tetragonal (P42/nmc) ZrO2 co-doped with 6.25 at.% Gd and 6.25 at.% Nb (cation basis), zero stress, one Zr28Gd2Nb2O64 special quasirandom structure (SQS) / HSE (remark: the same calculation in r2SCAN+rVV10 missed its lab check) / tr(ε^S)/3 (static, relative): 46.4 / minimum principal value of the static relative permittivity tensor at fixed strain: 20.6 / ε_2^S (static, ε_1^S ≤ ε_2^S ≤ ε_3^S, principal values): 55.4 / ε_max^S (static, largest principal value): 63.1
the transition state of the gas-phase abstraction Ir(EtCp)(cod) + H → Ir(cyclo[C(CH2CH2)CHCHCHCH])(cod) + H2, doublet path; cod: 1,5-cyclooctadiene / ωB97X-D3(BJ) / imaginary frequency magnitude: 1356 1/cm / Hirshfeld charge of the first reactant fragment: 0.04 e / N_α − N_β on the first reactant fragment: 0.62
dehydrated amorphous SiO2 surface exposing strained silicon atoms and bearing 1.4 free OH groups per square nanometer, C atom (in CH3; bonded to 3 H, and to Si of the surface) of reacted AlMe3 (split into C2H6Al (on O) and CH3 (on Si)), adsorbed at a surface density of 0.69 × 10¹⁴ per cm² / r²SCAN+rVV10 (remark: one small patch, and a learned potential made the glass; the surface is metastable, as it has a lower form; other products may be lower) / internuclear distance of the carbon-hydrogen bond: 1.09 Å / C–Si bond length to the surface: 1.84 Å / height relative to the topmost heavy atom of the surface before adsorption: 0.0 Å
amorphous oxide of In and Ga in the atomic ratio 1:1, O atom (neighbours In at 2.08 Å (which has 5 O), In at 2.14 Å (6 O), In at 2.18 Å (6 O)), defect-free, melt-quenched sample 1, broadened by 1 eV, energy scale aligned to the experimental peak of ZnO / LAK with a full core hole on r²SCAN geometries (remark: such values missed their lab check; a learned potential made the glass) / E_onset (O K-edge, σ = 0.25 Mb): 530.95 eV / center of mass of the O K-edge XAS spectrum between 528 and 548 eV: 538.24 eV / O K-edge XANES peak energy (peak 1 of 3): 532.4 eV / O K-edge XAS peak position (peak 2 of 3): 535.2 eV / hν at O K-edge XAS peak 3 of 3: 538.7 eV
180° polarization domain wall on the (010) plane of orthorhombic HfO2 (space group No. 29, Pca2_1), with the tetragonal pattern reversed and the polar layers in register, which is locally Pbca, strained across the polar axis by -3% along a and 0% along b / r²SCAN+rVV10 (remark: not checked against measurements) / DW energy: -59.7 mJ/m² / barrier for rigid one-step wall motion, O staying in its cation tetrahedron: 471.9 mJ/m² / intrinsic coercive field for rigid wall motion at 0 K, with O atoms staying within their cation tetrahedra: 33 MV/cm / polarisation change across the wall, with oxygen remaining in its cation tetrahedron: 116.4 μC/cm2 / domain-wall expansion (wall-normal): -2 pm
vapor-phase elimination of atomic Cl from RhCl(CO)3 to give Rh(CO)3 / ωB97M-V//ωB97X-D3(BJ) (remark: not checked against measurements) / BDE(0 K): 3.71 eV
S in place of Ni at the Σ3 (111)[1-10] symmetric tilt boundary of CaF2-structure NiSi2, replacing nickel 0.4 Å from the grain-boundary plane, one solute atom for every 0.88 nm² / r²SCAN (remark: not checked against measurements; the solute relaxes over 1 Å off that site) / ΔE_seg from a substitutional site in bulk NiSi2 (negative = attractive): -2.46 eV
Si2ON2 (Cmc21), Ni on Si's site / r²SCAN with HSE06 band edges (remark: less sure for a partly filled d or f shell; a charge may not be stable; an unsure finite-size correction; the carriers may be the host's own; the host's gap may be too narrow; this method missed its lab check) / triple acceptor level (2−/3−) above E_v: 6.49 eV / triple acceptor level (2−/3−) below E_c: 0.12 eV
Cl-for-Sc substitution at the coincidence-site-lattice interface of Al3Sc(111) with O-terminated α-quartz SiO2(0001), substituting on the most compressed Sc site, one solute atom per 0.87 nm², matched at 3:4 surface cells, rotated by 30°, SiO2 strained by 1.7% and 1.7% / r²SCAN (remark: not checked against measurements; an idealized interface, with no sites tried inside the SiO2; the partner has distorted; a lower structure may exist; the solute relaxes over 1 Å off that site) / ΔE_seg from a substitutional site in bulk Al3Sc (negative = attractive): -4.08 eV
PH3/W(110), clean surface, coverage 0.88 per nm², reacted: split into PH (on W) and 2 × H (on W), 2 P-H bonds opened / rev-vdW-DF2 (remark: the same calculation in r2SCAN+rVV10 missed its lab check; other products may be lower) / adsorption energy of the reacted state relative to the gas-phase molecule (negative if exothermic): -3.88 eV
InAs (space group F-43m) doped with 6.6×10²⁰ cm⁻³ O occupying 3.7% of the As sublattice, ordered neutral dopants, r2SCAN+rVV10 lattice parameters of the pristine host, spin-orbit coupling neglected / r²SCAN (remark: not checked against measurements; its carriers are neither clearly free nor bound) / change in VBM energy due to doping, with the host atom cores as reference: -0.060 eV / band-unfolding weight of the VBM state: 91 % / O share of the VB edge: 0.9 %
hydroxylated β-Ga2O3(010), with 5.8 terminal OH and 5.8 bridging OH per nm², reaction O-H* + O-GaEt2* → (O)2GaEt* + C2H6 (later ligand exchange; following O-H* + GaEt3 → O-GaEt2* + C2H6; the grafted Ga is bonded to one O and one OH of the surface), 1.37 nm² cell / r²SCAN+rVV10 / ZPVE correction to the activation barrier: -0.13 eV / zero-point correction to ΔE_rxn, to the separated products: 0.00 eV
gas-phase reaction B(iBu)3 → BH(iBu)2 + Me2C=CH2 / ωB97M-V (remark: this method missed its lab check; the saddle lies below the separated products) / H_TS − H_reactants at 298 K, single step: 115.4 kJ mol⁻¹ / one-step free-energy barrier, ΔG‡, at T = 298 K and p = 1 bar: 118 kJ mol⁻¹ / one-step free-energy barrier, ΔG‡, at T = 500 K and p = 1 bar: 119 kJ mol⁻¹ / one-step free-energy barrier, ΔG‡, at T = 700 K and p = 1 bar: 120 kJ mol⁻¹ / entropy change from reactants to transition state at 298 K and 1 bar, one step: -9 J/(mol K)
RuO4(g) + 4/5 Si2H6(g) = Ru(s) + 8/5 SiO(g) + 12/5 H2O(g) / rev-vdW-DF2 (remark: this method missed its lab check, putting depositions too far uphill) / reaction energy (electronic): -4.40 eV / ΔG at 200 °C with each gas at 1 bar: -5.65 eV / ΔG at 300 °C with each gas at 1 bar: -5.97 eV / ΔG at 400 °C with each gas at 1 bar: -6.29 eV
the reaction SiH2Cl* → SiH2* + Cl* on Co/Si-terminated CoSi2(110) / harmonic transition-state theory on rev-vdW-DF2 (remark: this method missed its lab check on barriers) / decadic logarithm of the forward rate coefficient in s⁻¹ at 200 °C: 7.7 / decadic logarithm of the forward rate coefficient in s⁻¹ at 300 °C: 8.6 / decadic logarithm of the forward rate coefficient in s⁻¹ at 400 °C: 9.3 / log10 of the reverse rate coefficient in s⁻¹ per surface site at 300 °C, for unit coverages of the reacting species: 8.7
F atom transfer from adsorbed SiF2 to the Si-terminated (112) surface of tetragonal MoSi2, leaving SiF* / harmonic transition-state theory on optB88-vdW//rev-vdW-DF2 (remark: the same calculation in rev-vdW-DF2 missed its lab check on barriers; the surface itself rearranges) / decadic logarithm of the forward rate coefficient in s⁻¹ at 200 °C: 4.9 / decadic logarithm of the forward rate coefficient in s⁻¹ at 300 °C: 6.2 / decadic logarithm of the forward rate coefficient in s⁻¹ at 400 °C: 7.1 / log10 of the reverse rate coefficient in s⁻¹ per surface site at 300 °C, for unit coverages of the reacting species: 5.7 / log10 of the reaction probability per incident gas molecule at 300 °C: 0.0
gas-phase reaction GeI4 + H2S → GeI3(SH) + HI / r²SCAN-D4//PBE0-D3(BJ) (remark: not checked against measurements; the barrier from the reactants' complex may be much higher) / ΔH^‡ at 298 K for one step, referenced to isolated reactants: 111.8 kJ mol⁻¹
gaseous BiI2, name: bismuth diiodide / CCSD(T)//ωB97X-D3(BJ) (remark: not checked against measurements; probably a little low, as the bonds to iodine come out too short) / VEA: 2.12 eV / vertical detachment energy of the anion: 3.41 eV
diamond cubic Si (Fd-3m), Se–Ge complex (Se_Si–Ge_Si), charge 0, atom: Si with 3 Si at 2.33 to 2.34 Å and 1 Se at 2.49 Å, 2.5 Å from the defect / PBEsol ΔSCF on r²SCAN geometries (remark: such values missed their lab check; one k-point can split like atoms by about 0.3 eV; the frozen core may make Si's shifts 10 to 20% too large) / Si 2p XPS chemical shift relative to the defect-free host: 0.29 eV
gaseous GeMeCl, name: chloro(methyl)germanium / ωB97X-D3(BJ) / Ge partial atomic charge (Hirshfeld): 0.32 e / total Hirshfeld charge of the methyl group: -0.11 e / Cl partial atomic charge (Hirshfeld): -0.21 e
TMGa on the bare GaN(10-10) surface, intact molecule, surface coverage 1.01 nm^-2 / rev-vdW-DF2//r²SCAN+rVV10 (remark: not checked against measurements; at best metastable, as a reacted form is lower in r2SCAN+rVV10) / adsorption energy, negative when adsorption is favourable: -1.36 eV
amorphous In-Ga-Zn oxide (In:Ga:Zn = 2:3:1), H atom (neighbours Ga at 1.54 Å (which has 3 O); nearest O at 2.24 and 2.62 Å) at an O vacancy holding one H (charge 0; as H on metal; the missing O was bonded to 2 Ga and 1 Zn; nearest metals Zn at 2.1 Å, In at 2.1 Å, In at 2.5 Å, Ga at 3.2 Å and Ga at 3.6 Å) / r²SCAN (remark: not checked against measurements; a learned potential made the glass; this form is never the stable one in HSE06) / one-third of the trace of the ¹H hyperfine tensor: 6.5 MHz / principal ¹H hyperfine coupling constant of least magnitude: 5.1 MHz / A_mid(¹H) (hyperfine principal value of intermediate magnitude): 5.4 MHz / ¹H HFCC (largest-magnitude principal component): 9.1 MHz
β-Si3N4, Si-site Ga (Ga_Si), -1 charge state, 1 × 10²⁰ defects per cm³, excluding scattering by free carriers, isotropic average / HSE06 (partly with r²SCAN force constants) + T-matrix and Boltzmann transport (remark: the same calculation in r2SCAN missed its lab check on dopants that give free carriers; the defect's scattering is probably a little low; this method makes the pure crystal's conductivity far too high) / lattice thermal conductivity at 300 K with a boundary scattering length of 20 nm: 18.0 W/mK / lattice thermal conductivity at 300 K with a boundary scattering length of 100 nm: 34.0 W/mK / lattice thermal conductivity at 300 K with a boundary scattering length of 1000 nm: 59.0 W/mK
gaseous AlFI, name: fluoroiodoaluminium / ωB97M-V//ωB97X-D3(BJ) / Al 3s component of the MO hosting the attached electron after geometry relaxation of the anion: 48 % / I 5p component of the MO hosting the attached electron after geometry relaxation of the anion: 26 % / Al 3p component of the MO hosting the attached electron after geometry relaxation of the anion: 17 % / F 2p component of the MO hosting the attached electron after geometry relaxation of the anion: 4 % / share of the attached electron's orbital in the relaxed anion not accounted for by the isolated atoms' occupied shells: 5 % / RMS orbital radius of the additional electron in the relaxed negative ion: 2.3 Å
tetragonal CaAl4 (I4/mmm), Al–vacancy pair on the Ca sublattice / GGA-PBEsol (remark: the same calculation in r2SCAN missed its lab check on diffusion in compounds) / effective E_f of the defect in stoichiometric material at 300 °C: 1.01 eV
Ag (Fm-3m), Cr on Ag's site / RPBE / m_loc(Cr defect), sign relative to the total moment of the cell: 4.01 Bohr magnetons
hydroxylated monoclinic ZrO2(-111), with 4.5 bridging OH per nm², reaction O-H* + Ru(tmm)(CO)3 → O-Ru(CO)3(tmm·H)* (Ru(tmm)(CO)3 = tricarbonyl(trimethylenemethane)ruthenium) at a full inhibitor layer of butanethiol (bound by BuSH + OH* → C4H9S* + H2O; 3.0 per nm²), 1.33 nm² cell, gas at 10 Pa / transition-state theory on HSE06-D3(BJ)//r²SCAN+rVV10 (remark: not checked against measurements; other bonds change too; the product can fall back, so it assumes a further step that takes 1 s; with estimated vibrations) / log10 of net reaction events per site per second at 150 °C, disregarding competing reactions: -14.0 / log10 of net reaction events per site per second at 250 °C, disregarding competing reactions: -13.9 / log10 of net reaction events per site per second at 350 °C, disregarding competing reactions: -13.8
gaseous NbF2Cl, name: chlorodifluoroniobium / PBE0-D3(BJ)//ωB97X-D3(BJ) (remark: not checked against measurements; a ground state's spin is unsure) / EA_adiab: 1.32 eV / vertical detachment energy of the anion: 1.91 eV
low-density a-InGaZnO4 (ρ = 5.53 g/cm³), O atom (bonded to 1 Ga and 2 Zn at 1.83 to 1.90 Å), non-defective cell, melt-quench realization 4 / HSE06 on r²SCAN geometries (remark: such values missed their lab check; a learned potential made the glass) / nuclear quadrupole coupling constant C_Q of ¹⁷O: 5.57 MHz
AlH3/Cu(111) / optB88-vdW//rev-vdW-DF2 (remark: the same calculation in rev-vdW-DF2 missed its lab check; some starts fell apart, so it may be short-lived) / surface binding energy of the adsorbate, E_b (negative if bound): -1.68 eV / ΔE_form with Al(s) and H2(g) as reference states: -0.47 eV
4H-SiC(0001) surface with each topmost Si atom terminated by one H atom, etch step (*C)3SiH + HF(g) → (*C)2SiHF + *CH (HF breaking the Si-C back bond), computational cell spanning 0.98 nm² in the surface plane / r²SCAN+rVV10 (remark: on the hexagonally stacked one of this polytype's two terraces; charges from the smooth valence density) / net Bader charge on the C atom involved in the reaction at the transition state: -2.59 e / net Bader charge on the Si atom involved in the reaction at the transition state: 2.76 e / net Bader charge on the F atom involved in the reaction at the transition state: -0.80 e / net Bader charge on the H atom involved in the reaction at the transition state: 0.56 e
a shorted capacitor of tetragonal (P4mm) PbTiO3 (001) between Rh(001) electrodes, 17 cation planes thick, ending in PbO, fcc Rh strained to fit the film, abrupt single-domain model, at the interface that the polarization points away from / r²SCAN+rVV10 (remark: not checked against measurements) / area-normalised count of contacts from film oxygen to electrode rhodium: 6.6 per nm² / minimum distance between O in the film and Rh in the electrode: 1.95 Å / interatomic distance averaged over O(film)···Rh(electrode) contacts: 1.95 Å / area-normalised count of contacts from film lead to electrode rhodium: 6.6 per nm² / minimum distance between Pb in the film and Rh in the electrode: 2.69 Å / interatomic distance averaged over Pb(film)···Rh(electrode) contacts: 2.69 Å